Calculated properties

| Compound | System | Functional | Remark | Log10 of the equilibrium fractional coverage by the intact molecule, ignoring reactions (250 °C) |
|---|---|---|---|---|
| bare (100) face of TiN | (dimethylamino)dimethyl(octyl)silane adsorbed, 1.78 nm² supercell, gas pressure 10 Pa | transition-state theory on optB88-vdW//r2SCAN+rVV10 | not checked against measurements; crowded by its periodic images | -0.1 |
| methylated amorphous SiO2 (a model of SiOCH), with 2.8 Si-CH3 and 1.4 OH per nm², carrying the product of O-H* + CoCp2 → O-Co(C5H5)* + CpH | H2 adsorbed, 1.45 nm² supercell, gas pressure 10 Pa | transition-state theory on HSE06-D3(BJ)//r2SCAN+rVV10 | not checked against measurements; one patch of a glass that a learned potential made; the precursor's own reaction is doubtful; the slab may have a lower form | -13.4 |
| amorphous HfO2 with 6.7 OH per nm² | GaCl3 adsorbed, 1.19 nm² cell, gas at 10 Pa | transition-state theory on r2SCAN+rVV10 | not checked against measurements; includes a surface proton's move; one patch of a glass that a learned potential made | 0.0 |
| clean W(110) surface | dimethylbis(methylcyclopentadienyl)hafnium adsorbed on a full inhibitor layer of (dimethylamino)trimethylsilane (bound by SiMe3(NMe2) → SiC5H14N* + ½ H2; 2.0 per nm²), less one molecule per cell,, 1.48 nm² supercell, gas pressure 10 Pa | transition-state theory on rev-vdW-DF2//r2SCAN+rVV10 | not checked against measurements; with estimated vibrations | 0.0 |
| clean Ru(0001) surface | tris(dimethylamino)silane adsorbed on a full inhibitor layer of butanethiol (bound by BuSH → C4H9S* + ½ H2; 5.7 per nm²), 1.57 nm² supercell, gas pressure 10 Pa | transition-state theory on r2SCAN+rVV10 | not checked against measurements; with estimated vibrations | -9.9 |
| clean Cu(100) surface | tricarbonyl(trimethylenemethane)ruthenium adsorbed on a full inhibitor layer of butanethiol (bound by BuSH → C4H9S* + ½ H2; 5.9 per nm²), less one molecule per cell,, 1.01 nm² supercell, gas pressure 10 Pa | transition-state theory on r2SCAN+rVV10 | not checked against measurements; the reference layer relaxed to a lower form; with estimated vibrations | -10.3 |